tetragonal FeLaSi in P4/nmm, #129, +1% uniaxial strain along [110], other dimensions held; GGA-PBE; mean density of states in a window of roughly ±0.2 eV centred on E_F: 0.943 states/eV per atom; strain energy E_s: 1.179 meV/atom; uniaxial normal stress (compression negative): 1.877 GPa
monoclinic LuNbO4 in P2/c, #13; GGA-PBEsol (remark: doubtful: it includes the strain energy of another functional's geometry); enthalpy of formation: -3.21 eV per atom
Br2Co, two-dimensional structure, +2.4% uniaxial strain along a shortest lattice vector, other dimensions held; revPBE; magnetic moment per atom: 1.00 μB/atom
MoSTe in P3m1, +0.5% biaxial strain in the (0001) plane; rev-vdW-DF2; cell volume per atom: 21.7 Å³/atom
orthorhombic CrO12W3 in Pmm2, #25; WC; computed E_gap: 0.00 eV
trigonal GeSiW in P3212, #153, +1.5% uniaxial strain along [0001]; r2SCAN+D3(BJ)-ATM; cell volume per atom: 14.1 Å³/atom
cubic Ba2O6TaY in Fm-3m, #225, -2% uniaxial strain along [110]; GGA-PBE; strain energy E_s: 3.799 meV/atom; uniaxial normal stress (compression negative): -3.834 GPa
tetragonal O6SnSr2Zr in P4/mcc, #124; HSE03; computed E_gap: 4.53 eV
fcc Fe in Fm-3m; r²SCAN (remark: not the ground state); mean density of states in a window of roughly ±0.2 eV centred on E_F: 0.812 states/eV per atom; average v_F: 4.355 10⁵ m/s; spin polarization around the Fermi energy: -68.32 %; maximum local spin moment: 2.863 Bohr magnetons [expt.: ordered moment 0.7 μB (fcc, for Fe, metastable fcc phase)]
cubic Ta in Im-3m, #229, +4.5% biaxial strain in the (110) plane; PET-OMat-S (machine-learned potential); strain energy E_s: 41.41 meV/atom; mean biaxial stress (tension positive): 8.585 GPa
Au2Cu2InAg in I4mm; DFT-LDA; mean density of states in a window of roughly ±0.2 eV centred on E_F: 0.343 states/eV per atom
tetragonal Ba3O9Ti2Zr in P4mm, #99, +2% biaxial strain in the (001) plane; rigid-ion Morse (force field); cell volume per atom: 13.9 Å³/atom